Computed values

formula  symmetry  method  M_tot (noncollinear) [μB per formula unit]
Mn2AlGe  P4/mmm, #123  r2SCAN, by a search for non-collinear orders  0.00
YMnScGaO6  P31m, #157  r2SCAN, by a search for non-collinear orders  0.00